NaMgF3 (Pm-3m): theory against experiment

### Lattice constant a
| source | value | notes |
|---|---|---|
| DFT-PBE | 3.944 Å | calculated |
| DFT-PBEsol | 3.898 Å | calculated |
| DFT-r2SCAN | 3.887 Å | calculated |
| experiment | 3.96 Å | cubic perovskite, above 900 C |
| experiment | 3.955 Å | perovskite, high-temperature form, above 900 C |